formula; symmetry; case; theory; remark; result
S-covered Si(100) at 6.8 S atoms/nm², starting from the clean p(2×2) buckled-dimer surface; -; lateral cell area of 1.18 nm²; rev-vdW-DF2//r2SCAN+rVV10; "a rebuilt layer, which a real surface needn't reach; r2SCAN+rVV10 missed its lab check on level shifts"; change in vacuum level on surface modification, aligned to the potential in the slab interior 0.61 eV
hydroxylated HfO2(-111) of the monoclinic phase, with 2.3 terminal and 2.3 bridging OH groups per nm²; -; "reaction O-H* + O-SiH2(NEt2)* → (O)2SiH2* + HNEt2 (later ligand exchange; following O-H* + SiH2(NEt2)2 → O-SiH2(NEt2)* + HNEt2; the grafted Si is bonded to one O of the surface), periodic cell with a 1.31 nm² cross section"; r2SCAN+rVV10; not checked against measurements; ΔE_rxn,sep at the best site found 0.67 eV
Al(CH3CH(CH2)CH3)Cl2 adsorbed on Al/Cu-terminated η2-CuAl(001) (axes b < c < a); -; -; detailed balance with unit sticking on rev-vdW-DF2; this method missed its lab check on binding energies; "log10 of the desorption rate constant in s⁻¹ at 200 °C -5.0; log10 of the desorption rate constant in s⁻¹ at 300 °C -1.0; log10 of the desorption rate constant in s⁻¹ at 400 °C 1.8"
c-indium(III) oxide; -; substitutional Te impurity at the O site, total magnetization (μB): 0 for q = +2, 1 for q = +1; HSE; "one charge is never the lowest (negative U); such values missed their lab check"; "relaxation energy in charge state +2, from the equilibrium geometry of charge state +1 1.21 eV; Huang-Rhys parameter for charge state +2, from the relaxed geometry of charge state +1 38; effective vibrational quantum ħΩ at charge +2 along the generalized coordinate Q between charge states +2 and +1 29 meV; effective vibrational quantum ħΩ at charge +1 along the generalized coordinate Q between charge states +2 and +1 22 meV"
rutile titania; P42/mnm; Al–H defect pair (Al_Ti–H_i), charge -1, spin 1/2, about C1 symmetry, nucleus: O with 3 Ti at 1.88 to 2.04 Å, 2.04 Å from the atom with the most spin; r2SCAN on HSE06 geometries; in a test radical the isotropic part was over 25% off the all-electron value; "¹⁷O A_iso 3.38 MHz; axial component of the ¹⁷O hyperfine tensor, (A∥ − A_iso)/2 -1.83 MHz"
reaction Si2Cl6* → 2 SiCl3* on Si-terminated NbSi2(10-12) precovered with 3.3 N(CH3)2 per nm²; -; simulation cell of 1.53 nm² in the surface plane; harmonic transition-state theory on RPBE//rev-vdW-DF2; "the surface itself rearranges; the layer rearranges into a higher form than its reference, and a lower one may exist; the search may have missed a lower arrangement of the layer; a lower path, on which other bonds change too, may exist; only an estimate, as no saddle converged; may be too fast, as any rise to the separated fragments isn't counted"; common logarithm of the reaction probability per surface collision from the gas phase at 300 °C, layer blocking not included -44.5
rutile germania; P42/mnm; Cu hopping between interstitial positions, path: the lowest for long-range travel along one line, charge +1; r²SCAN; "a rival form or path lies close; not checked against measurements"; "migration volume (positive if pressure raises the barrier) 0.7 Å^3; strain derivative of the migration barrier for biaxial strain in the (001) plane (tensile positive) -37 meV/%; lowest (signed) strain coefficient of the migration energy among orientations, under uniaxial tension along [100] -52 meV/%; largest (most positive) strain coefficient of the migration energy among orientations, under uniaxial tension along [100] 33 meV/%"
Si(001)-(2×1):Cl surface with SB steps of the rebonded type, bare only at the reaction site; -; reaction H* + H* → H2(g) (recombinative desorption) at two neighbouring rebonded atoms at a step's foot (Si-H and Ge-H), 4.73 nm² slab cell; transition-state theory on r2SCAN+rVV10; this method missed its lab check on barriers; "log10 of the rate constant in s⁻¹ at 400 °C -0.5; log10 of the rate constant in s⁻¹ at 600 °C 2.9; log10 of the rate constant in s⁻¹ at 800 °C 5.1; log10 of the rate constant in s⁻¹ at 1000 °C 6.6"
amorphous In-Ga-O with In:Ga = 2:1; -; "In atom (bonded to 6 O; 3.98 Å from the defect) at an O vacancy holding one H (charge +1; as H on metal; the missing O was bonded to 4 In; nearest metals In at 2.1 Å, In at 2.1 Å, In at 2.4 Å, In at 2.5 Å and Ga at 3.4 Å)"; HSE06 on r2SCAN geometries; "such values missed their lab check, which had only other elements; a learned potential made the glass"; nuclear quadrupole interaction constant C_Q(¹¹⁵In) -249 MHz
monoclinic ZrO2, space group P21/c, doped with lanthanum (6.25% of cation sites) and containing 1.56% compensating oxygen vacancies; -; εxx = εyy = +2% referred to the polar phase's (001) plane, this phase's own lowest-energy orientation, one SQS realization, Zr30La2O63; GGA-PBEsol; not checked against measurements; ΔE relative to the polar Pca2_1 film -52.0 meV per formula unit
bulk LaF3; P-3c1; etch reaction LaF3(s) + NH3(g) → LaF2(NH2)(g) + HF(g); r2SCAN+rVV10; -; overall reaction energy per atom removed 6.14 eV
an extra C atom in amorphous Ru80P20; -; in one cell, at the most stable site, with nearby atoms Ru 2.06, Ru 2.07, Ru 2.07, Ru 2.11, Ru 2.19, Ru 2.20 Å away; r²SCAN; a learned potential made the glass; "atoms-in-molecules (AIM) net charge on the C atom -0.73 e; approximate partial volume of C 5.9 Å^3; displacement of the most displaced host atom (Ru) 0.46 Å"